First-principles data

1. aluminum–rubidium neutral-atom pair in isolation, best candidate found for the electronic ground state: scalar-relativistic r2SCAN HOMO energy at 1.1 Å -3.06 eV, HOMO energy at 1.2 Å -3.02 eV, HOMO energy at 1.3 Å -3.05 eV, HOMO energy at 1.4 Å -3.09 eV, HOMO energy at 1.5 Å -3.13 eV, HOMO energy at 1.6 Å -3.14 eV
2. calcium–manganese neutral-atom pair in isolation, best candidate found for the electronic ground state: scalar-relativistic r2SCAN HOMO energy at 0.2 Å -4.16 eV, HOMO energy at 0.25 Å -4.02 eV, HOMO energy at 0.3 Å -2.90 eV, HOMO energy at 0.35 Å -2.83 eV, HOMO energy at 0.4 Å -2.63 eV, HOMO energy at 0.45 Å -2.43 eV
3. fluorine–lutetium neutral-atom pair in isolation, best candidate found for the electronic ground state: scalar-relativistic r2SCAN HOMO energy at 0.2 Å -5.93 eV, HOMO energy at 0.25 Å -5.47 eV, HOMO energy at 0.3 Å -4.07 eV, HOMO energy at 0.35 Å -2.66 eV, HOMO energy at 0.4 Å -3.83 eV, HOMO energy at 0.45 Å -5.09 eV
4. helium–iridium neutral-atom pair in isolation, best candidate found for the electronic ground state: scalar-relativistic r2SCAN HOMO energy at 0.8 Å -5.99 eV, HOMO energy at 0.9 Å -5.88 eV, HOMO energy at 1 Å -5.78 eV, HOMO energy at 1.1 Å -5.61 eV, HOMO energy at 1.2 Å -5.44 eV, HOMO energy at 1.3 Å -5.30 eV
5. aluminum–gallium neutral-atom pair in isolation, best candidate found for the electronic ground state: scalar-relativistic r2SCAN HOMO energy at 1.1 Å -5.44 eV, HOMO energy at 1.2 Å -5.48 eV, HOMO energy at 1.3 Å -5.53 eV, HOMO energy at 1.4 Å -5.58 eV, HOMO energy at 1.5 Å -5.66 eV, HOMO energy at 1.6 Å -5.60 eV
6. palladium–bismuth neutral-atom pair in isolation, best candidate found for the electronic ground state: scalar-relativistic r2SCAN HOMO energy at 1.5 Å -4.95 eV, HOMO energy at 1.6 Å -4.80 eV, HOMO energy at 1.8 Å -4.53 eV, HOMO energy at 2 Å -4.54 eV, HOMO energy at 2.2 Å -4.63 eV, HOMO energy at 2.4 Å -4.75 eV
7. calcium–tantalum neutral-atom pair in isolation, best candidate found for the electronic ground state: scalar-relativistic r2SCAN HOMO energy at 2.2 Å -3.16 eV, HOMO energy at 2.4 Å -2.96 eV
8. an isolated pair of neutral B and Rh atoms, lowest electronic state found: scalar-relativistic r2SCAN HOMO energy at 0.4 Å -4.23 eV, HOMO energy at 0.45 Å -4.13 eV, HOMO energy at 0.5 Å -4.06 eV, HOMO energy at 0.6 Å -3.96 eV, HOMO energy at 0.7 Å -3.65 eV, HOMO energy at 0.8 Å -3.56 eV